First-principles data

## Si, pair made of a H interstitial defect and substitutional Au, charge 0, spin 1, about Cs symmetry, nucleus: Si with 3 Si at 2.33 to 2.35 Å and 1 Au at 2.48 Å, 2.48 Å from the atom with the most spin, mean of 2 alike
DFT-HSE06 results
remark: the ground state is unsure; the isotropic part lacks core polarization
²⁹Si A-tensor principal component of least magnitude: -44.3 MHz
²⁹Si A-tensor principal component of second-largest magnitude: -45.2 MHz
largest-magnitude principal component of A(²⁹Si): -96.3 MHz

## 4H-CSi, pair made of a C vacancy and a F-on-C substitution, 4H polytype, charge 0, spin 1/2, on the quasi-cubic site of C and the quasi-cubic site of C, about C1 symmetry, nucleus: Si with 4 C at 1.87 to 1.89 Å, 2.9 Å from the atom with the most spin
DFT-HSE06 results
remark: the isotropic part lacks core polarization
²⁹Si A-tensor principal component of least magnitude: -30.5 MHz
²⁹Si A-tensor principal component of second-largest magnitude: -31.6 MHz
largest-magnitude principal component of A(²⁹Si): -36.6 MHz